## rutile germanium(IV) oxide (P4_2/mnm, #136), B atom occupying an O lattice site (BO)
DFT-HSE06 results
B dopant offset from the lattice site at q = +3: 1.75 Å